First-principles data

| Compound | Space group | System | Functional | Median of the optical transition energies [eV] |
|---|---|---|---|---|
| ZnCN2 | R-3m | - | DFT-r2SCAN | 7.356 |
| rhombohedral CuScO$_{2}$ | - | - | DFT-r2SCAN | 6.239 |
| Rb$_{6}$TeSe$_{5}$ | P31m, #157 | - | DFT-HSE06 | 6.972 |
| Al2SeSBrCl | Pm | 2 + 2 superlattice | r²SCAN+D3(BJ) | 7.886 |
| LiBS2 | I-42d | - | DSH | 8.443 |
| SnGeSe$_{4}$ | P222$_{1}$, #17 | superlattice with a 2 + 2 repeat | GW (G0W0 from r²SCAN) | 5.824 |
| Mg$_{4}$ZnHgAs$_{4}$ | P3m1, #156 | superlattice with a 1 + 1 repeat | HSE06+BSE | 2.974 |
| Cu2AlGaS4 | P2221 | 2 + 2 superlattice | r²SCANh | 7.068 |